First-principles data

1. tantalum rhodium silicide (TaRhSi) in #62, r2SCAN cell and atomic positions, with c > a > b: HSE06 hybrid DFT ballistic conductance per unit area across the (111) plane 0.141 ×10¹⁵ S/m²
2. amorphous SrTiO3, reaction Ti-O + H2O → Ti-OH + H-O of one molecule with one Ti-O bond, at one 1.8 Å bond picked for a low transition state, with the attacked Ti bonded to 5 O, and the leaving O to 1 Ti and 3 Sr at angles of 94°, 105° and 156° to the bond: r2SCAN on r2SCAN+rVV10 geometries (remark: the same calculation in r2SCAN+rVV10 missed its lab check on reaction energies; a learned potential made the glass; other bonds change too; the search is unsure in glasses with a metal; the molecule splits at another bond first; the attacked bond doesn't fully break) energy of reaction from the separated gas molecule and glass, negative when energetically favored -0.75 eV
3. a-SiO2 slab with 4.1 surface OH per nm², reaction MeSO3H → O3SMe* + H* (by O-H scission, opening one of the surface's Si-O bonds; MeSO3H = methanesulfonic acid), supercell area of 1.45 nm²: r2SCAN+rVV10 (remark: this method missed its lab check on barriers; a lower path may exist; one patch of a glass that a learned potential made; the slab has a lower form) energy barrier with respect to the adsorbed state 1.22 eV, E_TS − E(separated reactants) -0.02 eV
4. aqueous [ZrF(OH)4(H2O)]⁻ ion, distorted coordination octahedron, total spin 0: ωB97M-V/SMD//B3LYP-D4 with no outer waters Zr–F Wiberg bond index 0.56, minimum Zr–OH Wiberg bond order 0.67, Zr–OH Wiberg bond order (highest value) 0.77, Zr–O(water) Wiberg bond order 0.24
5. BCl3 adsorbed on bare monoclinic HfO2(-111), coverage 0.76 per nm², intact: RPA@PBEsol//r2SCAN+rVV10 (remark: not checked against measurements) adsorbate binding energy E_b (more negative = stronger binding) -2.72 eV
6. a 5-atom Co cluster on bare cubic TaN(100), distorted, unreacted with the surface: GGA-PBEsol (remark: the same calculation in r2SCAN+rVV10 missed its lab check; the program warned about an electronic state; a soft, vacancy-free slab, unlike the real crystal; the flat form isn't level) energy of the heaped or upright form less the flat-lying form -0.61 eV
7. clean (110)-oriented RuAl surface, N atom (bonded to 3 C and Al) of intact adsorbed AlH3(NMe3), at a coverage of 1.00/nm²: PBEsol ΔSCF on r2SCAN+rVV10 geometries (remark: its lab check passed, but had no case like this; partly dissociated, with a bond stretched by over 18%; the hole is probably overscreened in this small cell) N 1s XPS peak position on a Fermi-referenced binding-energy scale calibrated with one measured line 401.12 eV
8. InGaZnO4 in P2/m, Hf on In's site next to interstitial O, Ga and Zn ordered in rows, charge +2, spin 1/2, on the In site with 6 O at a mean 2.19 Å, about Cs symmetry, nucleus: O with 1 O at 1.32 Å and 2 In at 2.26 to 2.27 Å, part of the defect, 1.32 Å from the atom with the most spin: HSE06 hybrid DFT atomic p spin population ρ_p (PAW sphere) 0.322 electrons
9. Σ5 (210)[001] symmetric tilt grain boundary of Cu3Au-type Al3Sc with substitutional Zn on Sc sites, solute coverage of 0.89 nm⁻²: LAK + Landauer transport (remark: the same calculation in r2SCAN missed its lab check on pure metals' clean boundaries; may not be converged) solute contribution to the specific grain boundary resistance 0.16 fΩ m², specific resistance 1.72 fΩ m², electron reflection coefficient R (mean) 49.7 %, Landauer G/A 0.2893 ×10¹⁵ S/m²
10. gas-phase reaction Mo(NEt2)5 → Mo(NEt2)4 + NEt2: PBE0-D3(BJ) Mo-N internuclear distance to the outgoing ligand in the undissociated reactant 2.047 Å, total bond order to the leaving ligand (Wiberg-Mayer analysis) 0.83, relaxed stretching force constant of the bond being broken 225 N/m, q_Bader(leaving ligand) in the reactant -0.48 e, electronic dissociation energy to frozen fragments 309 kJ mol⁻¹
11. Mo(110) at a terrace loading of 0.9 Cl/nm², etch step *MoOCl3 + *Cl → MoOCl4(g) (the Mo is an adatom, and takes Cl from the terrace), cell area 1.12 nm²: rev-vdW-DF2//r2SCAN+rVV10 (remark: not checked against measurements) energy change of reaction through to fully separated products 7.07 eV, ΔE_r to the lowest-energy adsorbed product found 0.99 eV, energy to desorb the gaseous product from its lowest-energy adsorbed form found 6.07 eV
12. bixbyite diindium trioxide in #206, C_O-W_In pair, charge +3, C1 symmetry, local vibrational mode: the highest of 2 found about its light atoms, mainly a stretch of W-C: HSE06 at r2SCAN's lattice (remark: its lab check passed, but had no case like this) harmonic wavenumber ν̃ 940 1/cm